HSE06 ΔSCF on r2SCAN+rVV10 geometries predicts that a Zn atom (bonded to 3 O of the surface) of the adsorbed product of the step O-H* + O-ZnMe* → (O)2Zn* + CH4 (earlier: ZnMe2 binds at O-H and loses Me as CH4) on amorphous SiO2 with 4.1 OH per nm² (coverage 0.69 per nm²) (remark: its lab check passed, but had no case like this; one small patch, and a learned potential made the glass; the surface is metastable, as it has a lower form; its calibration, in a metal, may not carry over; the product may have lower forms) has a core-level Zn 2p3/2 binding energy (from the vacuum level of the adsorbate-free surface, calibrated to one measured line) of 1029.02 eV. PBEsol ΔSCF on r2SCAN+rVV10 geometries gives a Zn atom (in C2H5Zn; bonded to C, and to As of the surface) of the adsorbed product of the step ZnEt2 → ZnEt* + Et* on bare InAs(110) surface (adsorbed at a surface density of 0.64 × 10¹⁴ per cm²) (remark: its lab check passed, but had no case like this; its calibration, in a metal, may not carry over; the product may have lower forms) a core-level Zn 2p3/2 binding energy (from the vacuum level of the adsorbate-free surface, calibrated to one measured line) of 1027.10 eV. PBEsol ΔSCF on r2SCAN+rVV10 geometries predicts that a Zn atom (in C2H5Zn; bonded to C, and to 2 O of the surface) of the adsorbed product of the step O-H* + ZnEt2 → O-ZnEt* + C2H6 on hydroxylated bixbyite Y2O3(111), with 3.1 bridging OH per nm² (coverage 0.52 per nm²) (remark: its lab check passed, but had no case like this; its calibration, in a metal, may not carry over; the product may have lower forms) has a core-level Zn 2p3/2 binding energy (from the vacuum level of the adsorbate-free surface, calibrated to one measured line) of 1025.88 eV. r2SCAN ΔSCF on r2SCAN+rVV10 geometries predicts that a surface Zn atom (bonded to 3 O, and to O of the adsorbate; 1.2 Å below the adsorbate-free surface's top heavy atom; one of 2 alike) beside reacted acetic acid (split into C2H3O2 (on Zn) and H (on F)) on fluorinated wurtzite ZnO(0001), with 5.6 bridging F per nm² (coverage 0.92 per nm²) (remark: its lab check passed, but had no case like this; the slab has an unscreened polarization field; the slab's own field lowers the top's lines by roughly 0.2 eV against the substrate's; its calibration, in a metal, may not carry over; other products may be lower) has a core-level Zn 2p3/2 binding energy (from the vacuum level of the adsorbate-free surface, calibrated to one measured line) of 1026.81 eV. PBEsol ΔSCF on r2SCAN+rVV10 geometries gives a Zn atom (in C2H5Zn; bonded to C, and to O of the surface) of the adsorbed product of the step O-H* + ZnEt2 → O-ZnEt* + C2H6 on β-Si3N4(0001) surface with 6.0 OH and 6.0 NH groups per nm² (adsorbed at a surface density of 0.67 × 10¹⁴ per cm²) (remark: its lab check passed, but had no case like this; the surface is metastable, as it has a lower form; its calibration, in a metal, may not carry over; the product may have lower forms) a core-level Zn 2p3/2 binding energy (from the vacuum level of the adsorbate-free surface, calibrated to one measured line) of 1028.43 eV. r2SCAN ΔSCF on r2SCAN+rVV10 geometries predicts that a surface Zn atom (bonded to 4 O; 2.6 Å below the adsorbate-free surface's top heavy atom) beside the adsorbed product of the step O-H* + O-ZrCl3* → (O)2ZrCl2* + HCl (earlier: ZrCl4 binds at O-H and loses Cl as HCl) on amorphous InGaZnO4 with 6.9 OH per nm² (coverage 0.86 per nm²) (remark: its lab check passed, but had no case like this; one small patch, and a learned potential made the glass; the surface is metastable, as it has a lower form; its calibration, in a metal, may not carry over; the product may have lower forms) has a core-level Zn 2p3/2 binding energy (from the vacuum level of the adsorbate-free surface, calibrated to one measured line) of 1026.03 eV.